Calculations on the (11-20) Ba2AuN surface (R3m) (7.9 Å thick film) with DFT-PBEsol yield a calculated smallest direct gap of 0.776 eV.
Calculations on the (11-20) InGa4N2As3 surface (R3m) (3.7 Å thick film) with HSEsol yield a calculated smallest direct gap of 2.560 eV.
With DFT-r2SCAN, we obtain for the (110) CuGa2AsSe2 surface (Cmc21) (11.9 Å thick film) a calculated smallest direct gap of 0.919 eV.
With HSE03+SOC, we obtain for the (11-20) surface of Y2CF2 (P-3m1) (10.9 Å film) a calculated smallest direct gap of 1.712 eV.
Calculations on GaAl2B2As5 (R3m) with DFT-HSE06 yield a calculated smallest direct gap of 1.023 eV.
Calculations on the (110) KCuH2 surface (C2/m) (8.3 Å thick film) with HISS yield a calculated smallest direct gap of 3.236 eV.
Calculations on YSeF (P63/mmc) with DFT-PBEsol yield a calculated smallest direct gap of 1.657 eV.
Calculations on the (11-20) CsBr3 surface (R-3m) (16.0 Å thick film) with HISS+SOC yield a calculated smallest direct gap of 3.559 eV.
With sX-LDA, we obtain for the (001) TlO4Br surface (Pnma) (11.4 Å thick film) a calculated smallest direct gap of 4.807 eV.
Calculations on the (11-20) InBP2 surface (R3m) (3.6 Å thick film) with HISS yield a calculated smallest direct gap of 1.908 eV.
Calculations on a two-dimensional structure of CaPb2Br6 (C2/m) (layer number N = 1) with GW (G0W0@r²SCAN) yield a calculated smallest direct gap of 5.629 eV.
Calculations on the (010) MgCdSeTe surface (Cc) (4.4 Å thick film) with DFT-HSE06 yield a calculated smallest direct gap of 3.331 eV.